| formula | symmetry | case | functional | remark | result |
|---|---|---|---|---|---|
| amorphous InGaZnO4 cooled from the melt at 270 K/ps | - | O atom (bonded to 2 In and 2 Ga; 2.52 Å from the defect) at interstitial H (charge +1; as a hydroxyl; nearest metals Ga at 2.4 Å, In at 2.6 Å, In at 2.8 Å, Zn at 2.9 Å and Ga at 3.1 Å) | LAK on r2SCAN geometries | such values missed their lab check; a learned potential made the glass | quadrupole coupling C_Q of ¹⁷O -2.59 MHz |
| bare Mo(110) slab | - | C atom (bonded to H and 2 C, and to 2 Mo of the surface) of intact adsorbed aniline, θ = 0.89 nm⁻² | r2SCAN+rVV10 | - | bond length C-H 1.10 Å; bond length C-C 1.46 Å; shortest bond length C-Mo (to the surface) 2.48 Å; longest bond length C-Mo (to the surface) 2.54 Å; height above the adsorbate-free surface's top heavy atom 2.0 Å |
| In-Ga-Zn oxide (amorphous, 3:1:2 metal atomic ratio) | - | O atom (bonded to 2 In and 2 Ga at 1.86 to 2.34 Å), defect-free, melt-quenched sample 5 | r2SCAN | such values missed their lab check; a learned potential made the glass | quadrupole coupling C_Q of ¹⁷O 3.45 MHz; field-gradient asymmetry η 0.54 |
| (10-14) NiCl2 | - | reaction Ni* + 2 Cl* + 2 CH3OH(g) → Ni vacancy + Ni(OCH3)2(g) + 2 HCl(g) at a top Ni atom (originally bonded to 5 Cl), A = 1.44 nm² per surface cell | ωB97M-V//r2SCAN+rVV10 | r2SCAN+rVV10 missed its lab check on which materials etch | overall reaction energy per atom removed 5.05 eV |
| rhodium aluminide | Pm-3m | H bound to the Al vacancy, H with 2 Rh and 1 Al neighbors | r2SCAN | not checked against measurements | binding energy of interstitial H to the vacancy (positive if they attract, without zero-point energy) 0.98 eV; binding energy of interstitial H to the vacancy (positive if they attract, with zero-point energy) 0.98 eV |
| chlorine-passivated Si0.5Ge0.5(100)-2×1 surface with a single Cl bonded to every dimer atom | - | etch step (*Si)GeCl3 → *SiCl + GeCl2(g) (GeCl2 leaving; once the site has reacted with 2 HCl), initial-state bond distances at the Ge site: 2.15, 2.16 and 2.16 Å to Cl, 2.45 Å to Si, with two of these bonds (2.16, 2.45 Å) breaking, surface cell of 1.22 nm² | r2SCAN+rVV10 | includes the strain of a crowded layer; its k-points omit Γ, so the gap may be too wide; one random arrangement of the alloy | highest occupied level of the slab (before the step, relative to vacuum) -6.36 eV; lowest unoccupied level of the slab (before the step, relative to vacuum) -4.73 eV |
| Li2In | Cmcm | crystal structure from r2SCAN, cell edges c, a, b in order of increasing length | PBEsol + Boltzmann transport with a constant mean free path | the same calculation in r2SCAN missed its lab check | apparent carrier density from the size of the mean Hall coefficient at 295 K 2.48 ×10²² cm⁻³; Hall mobility at 295 K per nm of mean free path 1.64 cm²/(V s) |
| Ru(0001) with adsorbed CH3 and no other surface species or termination layer | - | non-dissociative adsorption, θ = 0.99 nm⁻² | rev-vdW-DF2 | - | shortest bond from adsorbate C to surface Ru 2.28 Å |
| gaseous GaMe2(NH3) | - | name: amminedimethylgallium | ωB97X-D3(BJ) | - | zero-point energy 2.961 eV |
| 4H-silicon carbide | - | As_Si–V_Si center, 4H, charge state -1, S = 1, kk configuration on the Si sublattice, approx. C1 symmetry | HSE06 | - | net spin on all the As atoms 0.00 electrons; net spin on all the C atoms 1.90 electrons; net spin on all the Si atoms 0.10 electrons |
| aqueous oxidation of the Si-Si bond of Si(SiH3)2(OH)-SiH3 (a cluster model of silicon) by H2O2 with F⁻ | - | multi-step oxidation pathway, 3 extra explicit waters, 1 mol L⁻¹ pre-associated etchant | PBE0-D3(BJ)/SMD//B3LYP-D4 | this method missed its lab check | Gibbs energy barrier at 25 °C (largest rise from the reactants or any minimum reached first) 70.9 kJ/mol; log10 of the Eyring rate per bond in s⁻¹ (25 °C, 1 mol/L of preassociated etchant) 0.4 |
| non-crystalline In-Zn oxide of metal composition In:Zn = 1:1 | - | In atom (with a share of the trapped electrons; neighbours O at 2.09, 2.13, 2.22 and 2.39 Å; nearest metal Zn at 2.88 Å; 4.98 Å from the defect) at interstitial H (charge -1; as a hydroxyl; nearest metals Zn at 2.2 Å, Zn at 2.4 Å, In at 2.6 Å, In at 2.6 Å and In at 2.7 Å) | r2SCAN ΔSCF | not checked against measurements; a learned potential made the glass; metals trap two of the electrons, and in HSE06 such forms are almost never as stable as charge +1; includes a lasting rearrangement of the glass; without the cell's charged background, about 0.2 eV higher per unit of positive charge | core-level In 3d binding-energy shift (relative to its element's mean in the defect-free film) -0.23 eV |